{"compound": "hexagonal gallium nitride", "system": "Be-F pair (Be_Ga–F_i), charge -1, Cs symmetry, local vibrational mode: the 5th highest of 7, in a phonon gap", "method": "r²SCAN", "mode kinetic energy fraction on N at 1.81 Å from the defect's Be": 0.28, "mode kinetic energy fraction on N at 2.07 Å from the defect's F": 0.26, "fractional contribution of the defect's fluorine atom to the kinetic energy of the mode": 0.16, "fractional contribution of the defect's beryllium atom to the kinetic energy of the mode": 0.06}